First-principles data

Y3GaSe4S2 [P1] by MACE-MPA-0 (machine-learned potential) → formation enthalpy -1.62 eV per atom
(100) Ag5Al3 surface [C2/m, No. 12], 4.6 Å thin film by TM → work function 4.27 eV
La4AuZn2Al [C2/m, No. 12] by r²SCAN → formation enthalpy -0.47 eV per atom
CdZn5S4Se2 [Pm, No. 6] by DD-RSH-CAM → calculated widest gap in the density of states around E_F 3.196 eV, calculated HOMO-LUMO energy gap ΔE_HL 3.196 eV
CdInPSe, (11-20)-cut slab, ~8 Å thick, indexed on the ordered crystal's axes, outermost P replaced by Sb by TASK → calculated band gap 2.35 eV
(010) HgZn2SSe2 surface [Imm2, No. 44], 4.0 Å thin film by HISS (remark: doubtful: it includes the strain energy of another functional's geometry) → surface energy 0.26 J m⁻²
Ti2Si3 [Fmmm, No. 69] by HISS → density of states within about 0.4 eV of the Fermi energy 0.233 states/eV per atom
RbCuO2 [Cmcm] by HISS → calculated minimum direct band gap 4.220 eV
CuO2Br, (11-20)-cut slab, ~9 Å thick, indexed on the ordered crystal's axes, outermost Cu replaced by Ni by PBEsol → density of states within about 0.2 eV of the Fermi energy 0.660 states/eV per atom, electron spin polarization in an energy window around E_F -0.16 %, largest local magnetic moment (spin contribution) 0.713 μB
cadmium iodide, S_I in a sheet, 1/24 substitution by r²SCAN → E_vac − E_CBM 6.08 eV
Mg2MoPd9 [P4/mmm, No. 123], V_Pd⁰ (site 3 of 4), 48 atoms per supercell by HSE06 → density of states within about 0.4 eV of the Fermi energy 0.460 states/eV per atom
(100) Ag2SiSe3 surface [Cmc21, No. 36], 12.0 Å thin film by r²SCAN → surface energy 0.12 J m⁻²